Simulation summary

- SrCuScTeSe2 (space group Cmcm): r2SCAN+rVV10 band center ε_5p − E_VBM of occupied Te states -3.13 eV, 4p orbital population per Se atom (occupied states) 5.0, band center ε_4p − E_VBM of occupied Se states -3.25 eV
- Ca2RhIrZn (space group No. 44): r2SCAN meta-GGA magnetic polarization J 0.064 T, spin polarisation at the Fermi level -24 %
- Mg2CrO4 (space group No. 15): r2SCAN+U magnetic moment per atom 0.29 μ_B/atom
- Zn3Fe2Al4O12 (space group No. 12): r2SCAN+U magnetic moment per atom 0.00 μ_B/atom
- Mg3AgIn12 (space group No. 123): r2SCAN meta-GGA average atomic basin volume of magnesium from Bader analysis 8.5 Å³, average atomic basin volume of silver from Bader analysis 22.1 Å³, average atomic basin volume of indium from Bader analysis 28.1 Å³
- CaZnOSe (space group Cmc21): r2SCAN meta-GGA volume 19.0 Å^3/atom
- C19H14NP (space group No. 2): r2SCAN+rVV10 volume 10.1 Å^3/atom
- NaGdTiO4 (space group Pbcm): r2SCAN meta-GGA effective hole mass along the crystallographic c axis 3.8 m₀, hole effective mass along [010] 4.3 m₀